Simulation summary

At the B2GP-PLYP-D3(BJ)//ωB97X-D3(BJ) level, gaseous WO2I (name: iododioxotungsten) (remark: not checked against measurements) shows a vertical ionization energy of 9.27 eV, an adiabatic ionization energy (AIE) of 8.84 eV and an adiabatic electron affinity of 2.40 eV.
At the ωB97M-V//ωB97X-D3(BJ) level, gaseous ZrF(OH)2 (name: fluorodihydroxozirconium) (remark: not checked against measurements) shows a vertical ionization energy of 7.01 eV, an adiabatic ionization energy (AIE) of 6.79 eV, an electron affinity (vertical) of 0.35 eV, an adiabatic electron affinity of 0.46 eV and a VDE (anion) of 0.76 eV.
According to CCSD(T)//ωB97X-D3(BJ), gaseous SiH2F (name: fluorosilyl radical) (remark: not checked against measurements) has a vertical ionization energy of 9.09 eV, an electron affinity (vertical) of 0.89 eV and a VDE (anion) of 2.01 eV.
At the ωB97M-V//ωB97X-D3(BJ) level, gaseous Cr(PF3)3 (name: tris(trifluorophosphine)chromium) (remark: not checked against measurements; a ground state's spin is unsure) shows a vertical ionization energy of 7.02 eV, an adiabatic ionization energy (AIE) of 5.81 eV, an electron affinity (vertical) of 1.34 eV, an adiabatic electron affinity of 1.73 eV and a VDE (anion) of 2.11 eV.
According to ωB97M-V//ωB97X-D3(BJ), gaseous MoO2Cl(OMe) (name: chloro(methoxo)dioxomolybdenum) (remark: not checked against measurements) has a vertical ionization energy of 11.46 eV, an adiabatic ionization energy (AIE) of 10.75 eV, an electron affinity (vertical) of 1.11 eV, an adiabatic electron affinity of 2.07 eV and a VDE (anion) of 2.85 eV.
At the PBE0-D3(BJ)//ωB97X-D3(BJ) level, gaseous BMe2(NCO) (name: (isocyanato)dimethylborane) (remark: not checked against measurements) shows a vertical ionization energy of 10.17 eV and an adiabatic ionization energy (AIE) of 9.71 eV.
According to B2GP-PLYP-D3(BJ)//ωB97X-D3(BJ), gaseous As(vinyl) (name: vinylarsenic) (remark: not checked against measurements) has a vertical ionization energy of 8.23 eV, an adiabatic ionization energy (AIE) of 8.18 eV, an electron affinity (vertical) of 0.94 eV, an adiabatic electron affinity of 1.03 eV and a VDE (anion) of 1.04 eV.
At the CCSD(T)//ωB97X-D3(BJ) level, gaseous Mo(O)H (name: hydridooxomolybdenum) (remark: not checked against measurements) shows a vertical ionization energy of 7.98 eV, an adiabatic ionization energy (AIE) of 7.83 eV and an electron affinity (vertical) of 1.14 eV.
At the PBE0-D3(BJ)//ωB97X-D3(BJ) level, gaseous THF (name: tetrahydrofuran) shows a vertical ionization energy of 9.30 eV and an adiabatic ionization energy (AIE) of 9.05 eV.
According to r2SCAN-D4//ωB97X-D3(BJ), gaseous AlMe2(AsH3) (name: (arsine)dimethylaluminium) (remark: not checked against measurements) has a vertical ionization energy of 6.23 eV, an adiabatic ionization energy (AIE) of 5.43 eV, an electron affinity (vertical) of 0.26 eV, an adiabatic electron affinity of 0.66 eV and a VDE (anion) of 0.91 eV.
At the PBE0-D3(BJ)//ωB97X-D3(BJ) level, gaseous P(SH)2 (name: bis(sulfanyl)phosphorus) (remark: not checked against measurements) shows a vertical ionization energy of 7.59 eV, an adiabatic ionization energy (AIE) of 7.43 eV, an electron affinity (vertical) of 0.76 eV, an adiabatic electron affinity of 1.62 eV and a VDE (anion) of 1.99 eV.
According to B2GP-PLYP-D3(BJ)//ωB97X-D3(BJ), gaseous C5Me5 (name: pentamethylcyclopentadienyl radical) (remark: not checked against measurements) has a vertical ionization energy of 6.92 eV, an electron affinity (vertical) of 1.10 eV and a VDE (anion) of 1.51 eV.
At the r2SCAN-D4//ωB97X-D3(BJ) level, gaseous AgS (name: silver monosulfide) (remark: not checked against measurements) shows a vertical ionization energy of 8.49 eV, an adiabatic ionization energy (AIE) of 8.49 eV, an electron affinity (vertical) of 1.96 eV, an adiabatic electron affinity of 1.98 eV and a VDE (anion) of 1.98 eV.
According to CCSD(T)//ωB97X-D3(BJ), gaseous MoH2Cl2 (name: dichlorodihydridomolybdenum) (remark: not checked against measurements) has a vertical ionization energy of 8.95 eV, an electron affinity (vertical) of 1.84 eV, an adiabatic electron affinity of 2.46 eV and a VDE (anion) of 2.87 eV.
At the ωB97M-V//ωB97X-D3(BJ) level, gaseous CdMe (name: methylcadmium) (remark: not checked against measurements) shows a vertical ionization energy of 7.04 eV, an adiabatic ionization energy (AIE) of 7.00 eV, an electron affinity (vertical) of 0.84 eV, an adiabatic electron affinity of 0.94 eV and a VDE (anion) of 0.98 eV.
At the B2GP-PLYP-D3(BJ)//ωB97X-D3(BJ) level, gaseous WH4 (name: tungsten tetrahydride) (remark: not checked against measurements) shows a vertical ionization energy of 8.90 eV, an adiabatic ionization energy (AIE) of 8.88 eV, an electron affinity (vertical) of 0.50 eV, an adiabatic electron affinity of 0.88 eV and a VDE (anion) of 1.32 eV.